First-principles data

With r2SCAN on HSE06 geometries, we obtain for Mg on Al's site next to interstitial H in α-Al2O3 in R-3c (charge +1, spin 1/2, about C1 symmetry, nucleus: Al with 6 O at 1.83 to 1.99 Å, 1.88 Å from the atom with the most spin) (remark: this charge is never the stable one; the isotropic part lacks core polarization) an isotropic ²⁷Al HFCC of -22.0 MHz and a ²⁷Al anisotropic hyperfine constant b (A∥ = a + 2b) of 0.81 MHz.
With r2SCAN on HSE06 geometries, we obtain for a pair made of a substitutional Al impurity and interstitial Cr in Si (charge 0, spin 5/2, about C3v symmetry, nucleus: Al with 4 Si at 2.36 to 2.49 Å and 1 Cr at 2.51 Å, part of the defect, 2.51 Å from the atom with the most spin) (remark: the isotropic part lacks core polarization) an isotropic ²⁷Al HFCC of -4.91 MHz and a ²⁷Al anisotropic hyperfine constant b (A∥ = a + 2b) of -0.09 MHz.
Calculations on antisite Al on the N sublattice in AlN (charge -1, spin 1/2, about Cs symmetry, nucleus: Al with 4 Al at 2.25 to 2.27 Å, part of the defect and with the most spin) with PBEsol on HSE06 geometries (remark: the isotropic part lacks core polarization) yield an isotropic ²⁷Al HFCC of 25.0 MHz and a ²⁷Al anisotropic hyperfine constant b (A∥ = a + 2b) of 57.2 MHz.
With HSE06 hybrid DFT, we obtain for an Al atom occupying a Zr lattice site in monoclinic HfZrO₄ in Pc (polar orthorhombic phase, Hf and Zr in alternate (001) planes, charge 0, spin 1/2, about C1 symmetry, nucleus: Al with 6 O at 1.92 to 2.00 Å, part of the defect, 1.97 Å from the atom with the most spin) (remark: a lower, rearranged state exists; the isotropic part lacks core polarization) an isotropic ²⁷Al HFCC of -24.8 MHz and a ²⁷Al anisotropic hyperfine constant b (A∥ = a + 2b) of 0.96 MHz.